With PET-OMat-S (machine-learned potential), we obtain for a (11-20)-oriented surface of AgCu3 (R-3m) (d_slab = 6.6 Å) a surface energy of 1.21 J/m².
Calculations on the (110) surface of WCoPt (Imm2) (10.9 Å film) with r2SCAN yield a surface energy of 2.45 J/m².
Calculations on a (111)-oriented surface of MoZn3 (Pm-3m) (d_slab = 4.4 Å) with HSE06 (remark: doubtful: it includes the strain energy of another functional's geometry) yield a surface energy of 1.84 J/m².
With HSE06, we obtain for a (100)-oriented surface of In5GaP6 (C2) (d_slab = 6.2 Å) a surface energy of 0.75 J/m².